Computed values

Q: What does r2SCAN give for the O2 interstitial in amorphous InGaZnO4 (charge -1, as a superoxide ion, with O bonded to no metal, and O bonded to In at 2.30 Å, In at 2.38 Å) (remark: a learned potential made the glass)?
A: The interatomic distance in the O–O bond is 1.322 angstrom, the largest harmonic vibrational wavenumber with only the defect atoms free to move is 1161 cm^-1 and the mean atoms-in-molecules (AIM) charge of that oxygen is -0.42 e.